Computed values

Nb₂Ti₂ZrN₅ [No. 44]; LDA; theoretical bandgap energy: 0.00 eV
B2 AlPd [No. 221], at p = 20 GPa; rSCAN; D(E) averaged from about 0.2 eV below to about 0.2 eV above EF: 0.281 states/eV per atom; average band velocity magnitude at EF: 10.71 10⁵ m/s
ordered Si₀.₅Ge₀.₅ [No. 51], under biaxial strain of +2.4% in the (100) plane, other dimensions fixed; r2SCAN+rVV10; E_strained − E_unstrained: 16.10 meV atom⁻¹; average in-plane normal stress (+ tensile, − compressive): 4.791 GPa
TaSbO₅ [No. 6]; HSE06+D3(BJ); theoretical direct band gap: 3.711 eV